Simulation summary

Calculations on Au5SbS4 in Cc with r2SCAN+rVV10 yield a formation enthalpy of -0.09 eV per atom.
With r2SCAN+U, we obtain for 2H-BaCoO₃ a current spin polarization P (maximized over direction) of 0.00 %, a largest altermagnetic splitting between spin-up and spin-down bands of 0.00 eV, an average altermagnetic spin splitting of 0.000 eV and an energy of the lowest non-altermagnetic order relative to the lowest altermagnetic order of -29.0 meV per magnetic atom.